* InGaZnO4 (amorphous, low density, 4.75 g/cm³), O atom (bonded to 1 In, 1 Ga and 1 Zn; 3.60 Å from the defect) at an O vacancy holding two H (charge 0; as two H on metals; the missing O was bonded to 2 In and 1 Ga; nearest metals Ga at 1.7 Å, In at 2.0 Å, In at 2.4 Å, Ga at 3.3 Å and Zn at 3.8 Å): LAK on r2SCAN geometries (remark: such values missed their lab check; a learned potential made the glass) ¹⁷O quadrupole coupling C_Q (eQV_zz/h) 3.66 MHz